DFT results

| Compound | System | Theory | Remark | Rh 3d5/2 binding energy (referenced to the Fermi level, calibrated to one measured line) [eV] | Rhodium 3d5/2 core-electron binding energy shift (ΔCEBE) from the same level in the substrate [eV] |
|---|---|---|---|---|---|
| adsorbate-free Rh (111) facet | surface Rh atom (bonded to 9 Rh, and to Cl of the adsorbate; 0.1 Å above the adsorbate-free surface's top heavy atom; one of 4 alike) beside intact adsorbed MoCl5, adsorbed at a surface density of 1.01 × 10¹⁴ per cm² | RPBE ΔSCF on r2SCAN+rVV10 geometries | its lab check passed, but had no case like this; includes a rearrangement of the slab | 306.87 | -0.34 |